Calculated properties

Crystal; Case; Theory; Remark; Segregation energy at the most stable site, relative to the most stable site in bulk Mo (negative = bound) [eV]
H at the Σ9 (221)[1-10] symmetric tilt grain boundary in bcc Mo; 1.12 solute atoms per nm²; RPBE; the same calculation in r2SCAN missed its lab check; -0.84